Simulation summary

Task: estimate the TM result for trigonal Co3Fe2Ge (P-3m1).
Answer: V/N 11.3 A^3/atom

Q: What does r²SCAN give for hexagonal AsHfNbP (P-6m2)?
A: The crystal density is 8.743 g/cm^3, the average distance from each atom to its closest neighbor is 2.558 Å, the unit-cell parameter a is 3.689 Å, the c lattice constant is 12.16 Å and the mean distance between the niobium site and the 6 closest atoms is 2.600 Å.

Task: estimate the HSE result for CrRh2Sn (I4/mmm) (+2% uniaxial strain along [110]).
Answer: average DOS within approximately ±0.4 eV of the Fermi level 0.341 states/eV per atom, highest phonon frequency at q = 0 for the cell used in the calculation 253.0 1/cm, maximum atom-resolved spin moment 3.534 μB, strain energy 4.590 meV per atom and uniaxial stress (+ tensile, − compressive) 4.567 GPa

Task: estimate the r²SCAN result for rhombohedral Br6IrMn (R-3).
Answer: calculated energy band gap 0.00 eV

Task: estimate the TASK result for monoclinic BrMgS2Sb (C2/m).
Answer: harmonic average of the effective mass of holes over crystal directions 2.103 m_e

Q: What does r²SCAN give for cubic GaIr2Sc (Fm-3m) (-1% (110) biaxial strain)?
A: The crystal density is 13.99 g/cm^3, the average distance from each atom to its closest neighbor is 2.662 Å, the shortest Ir nearest-neighbour distance is 2.661 Å, the longest Ir bond length in the first coordination shell is 2.698 Å and the perpendicular strain ε⊥ along the (110) normal is 0.781 %.

Task: estimate the GGA-PBEsol result for cubic C3GeSi4 (P-43m) (-0.8% (001) biaxial strain).
Answer: V/N 12.5 A^3/atom

Q: What does BLYP give for orthorhombic As5Ga6InSb2 (Imm2) (at 4.5 gigapascals)?
A: The calculated energy band gap is 0.00 eV.

Task: estimate the GGA-PBEsol result for monoclinic In2N4ScY (Cm).
Answer: effective mass of electrons 0.16 m_e

Task: estimate the MS0 result for orthorhombic BaLa2Zn2 (Cmmm).
Answer: average DOS within approximately ±0.2 eV of the Fermi level 1.327 states/eV per atom

Task: estimate the PET-MAD-S 1.6 (machine-learned potential) result for tetragonal Mo4TaTiW2 (P4/mmm).
Answer: V/N 16.1 A^3/atom

Task: estimate the MEAM (force field) result for A15 V3Pt (Pm-3n).
Answer: lowest Γ-point phonon frequency excluding acoustic modes (imaginary reported as negative) 102.5 1/cm